DFT results

Formula & Theory & Remark & Electron barrier height [eV] & Hole barrier height [eV] \\
\hline
P42/mnm RuO2(100) on I41/a CaWO4(001) & r2SCAN+rVV10 with HSE06 band edges & this method failed a lab check: a barrier's change between two metals on one substrate & 2.81 & 2.77 \\
I4/m Zr5Te4(110) on Fm-3m SrS(100) & r2SCAN+rVV10 with HSE06 band edges & this method failed a lab check: a barrier's change between two metals on one substrate & 0.859 & 2.56 \\
rhombohedral Sb(0001)/hexagonal BeO(10$\bar{1}$0) interface & r2SCAN+rVV10 with HSE06 band edges & this method failed a lab check: a barrier's change between two metals on one substrate & 5.34 & 4.26 \\
L12 CuAu$_{3}$(110)/zinc-blende BeTe(110) interface & r2SCAN+rVV10 with HSE06 band edges & this method failed a lab check: a barrier's change between two metals on one substrate & 1.57 & 0.813 \\